At the HSE06 level, Ge_Al in sapphire (aluminum oxide) (total magnetization (μB): 1 for q = -2, 0 for q = -3) (remark: one charge is never the lowest (negative U)) shows a mass-weighted atomic displacement between the relaxed -2 and -3 charge states of 3.46 amu^½ Å and a maximum displacement of any atom between the q = -2 and q = -3 geometries of 0.59 Å.

According to LAK with a full core hole on r2SCAN geometries, an O atom (neighbours Ga at 1.85 Å (which has 4 O), Ga at 1.87 Å (3 O), Zn at 2.17 Å (6 O); 2.92 Å from the defect) at an O vacancy (charge 0; the missing O was bonded to 2 Ga and 1 Zn; nearest metals Ga at 1.5 Å, Ga at 1.7 Å, Zn at 2.2 Å, Ga at 3.2 Å and Ga at 3.3 Å) in amorphous Ga-Zn oxide (Ga:Zn = 2:1) (remark: such values missed their lab check; a learned potential made the glass) has a shift in the O K-edge absorption threshold with respect to the same atom without the defect of -1.08 eV and a change in oxygen K-edge X-ray absorption centroid energy from that of the same atom without the defect of 0.17 eV.

At the PBEsol on rescaled r2SCAN geometries level, the N_i–N_i defect pair in cobalt (Co) (Fm-3m) (108-site supercell, N–N distance 2.61 Å, 2 shared host neighbors, each N coordinated by 6 Co) (remark: not checked against measurements) shows a binding energy of the complex (positive if association is favoured) of -0.275 eV.

According to transition-state theory with Eckart tunneling on PW6B95-D3(BJ)//ωB97X-D3(BJ), the gas-phase reaction CoCp2 + C6H5OH → Co(OC6H5)Cp + CpH (second reactant: a molecular model of a phenolic hydroxyl; surface modeled: an oxidised carbon mask, or a resist) (remark: not checked against measurements; needs a change of spin, so may be far slower; another path, which needs no crossing of spins, may set the rate) has a log₁₀ k∞(100 °C) on the quartet PES (k∞ in cm³ molecule⁻¹ s⁻¹) of -24.1, a log₁₀ k∞(200 °C) on the quartet PES (k∞ in cm³ molecule⁻¹ s⁻¹) of -22.0, a log₁₀ k∞(300 °C) on the quartet PES (k∞ in cm³ molecule⁻¹ s⁻¹) of -20.7 and a log₁₀ k∞(400 °C) on the quartet PES (k∞ in cm³ molecule⁻¹ s⁻¹) of -19.7.

According to r2SCAN on HSE06 geometries, a nearest-neighbor Mg_C–Sn_C pair in carbon (C) (Fd-3m) (charge +1, spin 1/2, about Cs symmetry, nucleus: C with 3 C at 1.49 to 1.61 Å, 1 Mg at 1.87 Å and 1 Sn at 2.31 Å, 3.11 Å from the atom with the most spin, mean of 2 alike) has a N↑ − N↓ in the atom's Voronoi cell of 0.127 electrons.

According to r2SCAN, In diffusion along the coincidence interface of Ir(111) with O-terminated α-quartz SiO2(0001) (matched at 13:4 surface cells, rotated by 13.9°, SiO2 strained by -0.4% and -0.4%) (remark: this method missed its lab check; an idealized interface) has an In_Ir–V_Ir pair migration barrier along [-101] of 2.66 eV and an In_Ir–V_Ir pair migration barrier along [1-21] of 2.66 eV.

At the RPBE ΔSCF on r2SCAN+rVV10 geometries level, an F atom (in FS; bonded to S) of reacted SF6 (split into FS (on Ta) and 5 × F (on Ta)) on adsorbate-free Ta(110) (adsorbed at an areal density of 0.81/nm²) (remark: not checked against measurements; other products may be lower) shows a F 1s BE shift (after adding the work function of the surface without adsorbates, reference: F attached to S in SF6 vapor) of -6.41 eV.

At the r2SCAN+rVV10 level, the band of the N-N stretch of NH2 bonded to N (one mode per cell) at the reacting site after the step O-MoCl4* + N2H4 → O-MoCl3(NHNH2)* + HCl (earlier: MoCl5 binds at O-H and loses Cl as HCl) on alpha-cristobalite SiO2 (101) surface carrying 4.9 × 10¹⁴ single silanols/cm² (1.6 nm² supercell) (remark: not checked against measurements; the product may have lower forms) shows an integrated IR absorption intensity per cell, polarised along the surface normal of 19 km/mol.

According to PBEsol, the SnS-type monolayer PbGeTe2 with Ge and Te in the upper half and Pb and Te in the lower half (zero-polarization structure, full cell relaxation) (remark: not checked against measurements) has an energy difference ΔE relative to the polar phase of 40.84 meV per 4-atom cell.

According to DD-PBE0 on HSE06 geometries, Tc_Al in wurtzite aluminum nitride (P63mc) (charge -2, spin 2, about Cs symmetry, nucleus: Al with 4 N at 1.81 to 1.92 Å, 3.27 Å from the atom with the most spin, mean of 2 alike) (remark: the isotropic part lacks core polarization) has an isotropic hyperfine parameter a for ²⁷Al of 3.17 MHz and a ²⁷Al anisotropic hyperfine constant b (A∥ = a + 2b) of -0.38 MHz.

At the r2SCAN+rVV10 level, erbium-doped ZrO2 in the polar Pca2_1 phase, Er on 6.25% of cation sites with compensating V_O on 1.56% of O sites ((001) film, equibiaxial strain +2%, one SQS realization (Zr30Er2O63), lowest unconstrained path found for polarization switching in 32 f.u.) (remark: not checked against measurements; the path passes a structure below both polar states; its saddle is one of uniform reversal) shows a polarization reversal barrier of 11.5 meV per formula unit.

According to RPBE//r2SCAN+rVV10, the reaction Hf(OiPr)4* → Hf vacancy + Hf(OiPr)4(g) at a top Hf atom (originally bonded to 6 F; already out on the surface, 6.3 Å from its lattice site) on fluorinated (-111)-oriented slab of monoclinic HfO2 with 18.3 × 10¹⁴ fluorine atoms per cm² (rebuilt surface structure, A_cell = 1.31 nm²) (remark: not checked against measurements; includes a rearrangement of the surface; the surface has many rebuilt forms, and lower ones may exist; the surface is metastable, as it has a lower form) has an energy required for desorption of the etch product of -0.33 eV.

At the r2SCAN level, Y_Ti in titanium carbide (TiC) (Fm-3m) (chemical-potential range limited by precipitation of the pure elements or by vacancies forming spontaneously, without other compounds as competing phases) (remark: not checked against measurements) shows an Y impurity formation energy in the Ti-rich limit, referenced to bulk Y of 2.17 eV and an Y impurity formation energy in the C-rich limit, referenced to bulk Y of 1.37 eV.

According to ωB97X-D3(BJ), the reactant complex of the gas-phase ligand exchange TaH2(CH3)Cl2 + AlH3 → TaH3Cl2 + AlH2(CH3) (singlet) has a length of the Ta–C bond that is cleaved in the reaction of 2.14 Å, a MBO of the Ta–C bond that breaks in the reaction of 1.16, a length of the Al–H bond that is cleaved in the reaction of 1.71 Å, a MBO of the Al–H bond that breaks in the reaction of 0.43, a Ta–H distance (bond formed in the reaction) of 1.89 Å and a Mayer bond index of the Ta-H bond that the reaction creates of 0.49.

According to r2SCAN, an In atom (bonded to 4 O; to 5 O without the defect; 2.55 Å from the defect) at an O vacancy (charge +2; the missing O was bonded to 4 In; nearest metals In at 2.1 Å, In at 2.2 Å, In at 2.5 Å, In at 2.6 Å and Zn at 3.4 Å) in amorphous In-Ga-Zn oxide (In:Ga:Zn = 10:1:1) (remark: such values missed their lab check, which had only other elements; a learned potential made the glass) has an indium-115 quadrupolar coupling C_Q of 138 MHz and a ηQ of 0.82.

According to r2SCAN+rVV10, antimony-doped TiO2 (anatase) with titanium vacancies (Ti sites per 12 f.u.: 4 substituted, 1 empty) (energetically preferred among sampled configurations, mechanically free) (remark: this method missed its lab check; the rutile cell can't hold a distortion that may lower it; these methods wrongly put other TiO2 phases below rutile) has an E − E_rutile of 70.2 meV per formula unit.

At the r2SCAN ΔSCF on HSE06 geometries level, a Ga atom (bonded to 3 N at 1.91 to 1.93 Å and 1 O at 1.99 Å; 3.9 Å from the defect's centre; 0.9 Å into the GaN from the interface at the Ga face (0001) of GaN) at an O vacancy with added H (charge +3; 2.7 Å into the amorphous Al2O3 from the interface at the Ga face (0001) of GaN) in a stack of Al2O3 on GaN(0001) (remark: atoms' shifts narrowly missed their lab check; one small model of the interface; the glass has partly ordered; includes a wider rearrangement of the stack; atoms move off their sites; the passivant doesn't stay bonded at the defect) shows a Ga 2p BE shift (reference: mean line position inside defect-free GaN) of 1.23 eV.

According to r2SCAN, the F_O defect in a-In-Zn-O (In/Zn = 1/3) (in charge state +1, fluoride-like F coordinated by Zn at 2.09 and 2.11 Å and In at 2.16 Å) (remark: a learned potential made the glass) has a highest harmonic LVM wavenumber of the defect in a rigid host of 402 cm-1 and a net charge on that F (Bader partitioning) of -0.80 e.

According to PBEsol on HSE06 geometries, Zr on La's site next to a vacancy of O in hexagonal La2O3 (P-3m1) (charge 0, spin 1/2, on the O site with 4 La at a mean 2.39 Å, about Cs symmetry, nucleus: La with 6 O at 2.34 to 2.78 Å, 3.76 Å from the atom with the most spin) (remark: this charge is never the stable one) has a N↑ − N↓ in the atom's Voronoi cell of 0.066 electrons.

At the RPBE//rev-vdW-DF2 level, the reaction Cu(iPr-amd)* + H* → Cu* + HiPr-amd* on Al/Cu-terminated η2-CuAl(001) (axes b < c < a) (HiPr-amd: N,N'-diisopropylacetamidine, iPr-amd: N,N'-diisopropylacetamidinate) (remark: this method puts whole depositions too far uphill) shows a reaction energy relative to isolated adsorbed species, without coadsorbate interactions of 0.45 eV.

At the rev-vdW-DF2 level, bromine transfer from SiBrI* to the Sc/Si-terminated ScSi(010) surface (c < a < b axis convention) to give SiI* and Br* (remark: this method missed its lab check; no saddle was found on the path; further bonds break past the saddle) shows an energy of the highest point on the proposed path relative to the adsorbed reactant of 0.17 eV.

At the optB86b-vdW on r2SCAN geometries level, vacancy-mediated vanadium diffusion in platinum dialuminide (PtAl2) (Fm-3m) (substitutional on the Al site, paired with an Al vacancy, chemical potentials limited by the elemental phases or spontaneous vacancy formation, competing compounds neglected) (remark: the same calculation in r2SCAN missed its lab check; diffusion in real samples may be far faster) shows an activation energy for diffusion including vacancy formation in the platinum-rich limit of 1.95 eV and an activation energy for diffusion including vacancy formation in the aluminum-rich limit of 3.28 eV.

At the r2SCAN level, an ordered alloy with Be on 1 of 8 In sites in InP (F-43m) (neutral In7BeP8 cell of symmetry F-43m, in tension along [111], other stresses relaxed) shows a true stress σ at a tensile strain of 12.5% of 9.01 GPa, a true stress σ at a tensile strain of 15% of 10.1 GPa, a true stress σ at a tensile strain of 17.5% of 11.0 GPa, a true stress σ at a tensile strain of 18.9% of 11.0 GPa, a true stress σ at a tensile strain of 19.5% of 11.0 GPa and a true stress σ at a tensile strain of 20% of 10.9 GPa.

At the rev-vdW-DF2 level, the band of the Si-H stretch of SiH bonded to Ge and two Si (one mode per cell) at the reacting site after the step PH3(g) → PH2* + H* (at two bonded surface atoms (bare Ge and bare Ge)) on otherwise hydrogen-covered silicon (110) face (1.3 nm² supercell) (remark: the product may have lower forms) shows an average interatomic distance in the bonds that stretch of 1.507 Å.